Q: What does LDA give for an ordered CdS₀.₆Se₀.₄(100) slab in Immm (7.7 Å film)?
A: The ionization energy is 5.30 eV.

Task: estimate the rVV10 result for a 2D sheet of manganese cobalt telluride MnCoTe₂ in P4̄m2 (2 layers) (remark: doubtful).
Answer: electron work function 4.41 eV

Task: estimate the SOGGA result for the hafnium zirconium tantalum sulfide Hf₂ZrTaS₈ in C2/m.
Answer: electronic density of states near the Fermi level (within about 0.4 eV) 0.303 states/eV per atom

Task: estimate the r2SCAN result for the Sc-Hf-Pd compound ScHfPd₆ in P6₃/mmc.
Answer: unit cell dimension a 5.622 Å and length of lattice vector c 9.208 Å

Q: What does HSE06 give for a (110) slab of Ta-Pt compound TaPt (about 9 Å thick ({11-22} on the underlying hexagonal axes))?
A: The electron work function is 4.45 eV.

Q: What does PET-OMAD-S (machine-learned potential) give for the Zr-Ir-Rh-Zn compound Zr₃IrRh₂Zn₃ in P6̄2m?
A: The heat of formation is -0.62 eV/atom.

Q: What does PBEsol give for Hf2TaRh3Zn6 in Cmm2?
A: The K_0 is 143 GPa.

Q: What does r2SCAN+D3(BJ)+SOC give for the Rh-Pd-Zn compound Rh₂PdZn₃ in P4/mmm (remark: doubtful: it includes the strain energy of another functional's geometry)?
A: The heat of formation is -0.52 eV/atom.

Q: What does r2SCAN give for the (110) surface of In-Sn-Bi compound InSnBi in F4̄3m (12.9 Å film)?
A: The electron work function is 4.24 eV.

Task: estimate the PBEsol result for a double perovskite lanthanum cobalt manganite(010) slab in P2₁/c (5.4 Å film).
Answer: electron work function 4.68 eV

Task: estimate the HSE12s result for the (101̄0) surface of hafnium platinum aluminum germanide Hf₃PtAl₃Ge₂ in P6̄2m (5.9 Å film).
Answer: electronic density of states near the Fermi level (within about 0.2 eV) 0.457 states/eV per atom

Task: estimate the BLYP result for the (001) surface of CaNbO3 in Pnma (8.2 Å film).
Answer: electronic density of states near the Fermi level (within about 0.2 eV) 0.357 states/eV per atom

Q: What does r2SCAN give for the (110) surface of Fe-Co compound Fe₄Co₅ in I4/mmm (11.9 Å film)?
A: The mean nearest-neighbour (NN) spacing is 2.418 Å, the film thickness (nucleus to nucleus) is 10.04 Å and the min. internuclear distance is 2.385 Å.

Task: estimate the LDA result for the (11-20) surface of ZrNiSi in P63mc (6.0 Å film) (remark: doubtful: the cells may differ in a second way, such as a distortion that only some of them made, so their differences needn't come from the stated change).
Answer: electron work function 4.54 eV

Task: estimate the r2SCAN+rVV10 result for a 2D sheet of gold cobalt fluoride AuCoF₆ in P1̄ (3 layers).
Answer: magnetization M 0.50 μB per atom

Task: estimate the r2SCAN result for a neutral missing Se atom (site 1 of 8) in ordered Cd₀.₆₂₅Zn₀.₃₇₅Se in P3m1 (48-atom cell).
Answer: computed largest gap near E_F 1.113 eV and computed gap between the highest occupied and lowest unoccupied levels 1.113 eV

Q: What does PBEsol give for the Au-Cu-In compound AuCu₃In in Imma?
A: The computed E_g is 0.00 eV.

Task: estimate the SOGGA result for a Sn atom occupying an In lattice site in Zr-In-Pb compound Zr₅InPb₃ in P6₃/mcm (1 in 4).
Answer: energy of substitution -0.70 eV

Task: estimate the optB88-vdW result for the (101̄0) surface of Hf-Ni-Ga compound HfNiGa in P6̄2m (11.8 Å film) (remark: doubtful: it includes the strain energy of another functional's geometry).
Answer: surface energy γ 2.30 J m-2

Task: estimate the HSE06 result for the (100) surface of Ca-Pt-Sn compound Ca₂Pt₂Sn in Immm (4.4 Å film) (remark: doubtful: it includes the strain energy of another functional's geometry).
Answer: surface energy γ 0.94 J m-2

Task: estimate the r2SCAN result for an As atom occupying a Cu lattice site in L12 PdCu₃ (1 in 24).
Answer: energy of substitution -0.36 eV

Q: What does r2SCAN give for GaBSi4P2 in I-4?
A: The polycrystalline P-wave velocity is 8.332 km s⁻¹, the transverse sound velocity v_t of the polycrystalline aggregate is 5.152 km s⁻¹ and the Debye temperature (elastic) is 652.2 K.

Task: estimate the PBEsol result for Se substituting for Sb in GaAl3N2Sb2 in Cmm2 (1 in 8).
Answer: energy of substitution -0.93 eV

Q: What does LDA give for an ordered Ge₀.₇₅Si₀.₂₅C(010) slab in Cm (16.3 Å film)?
A: The electron work function is 4.97 eV.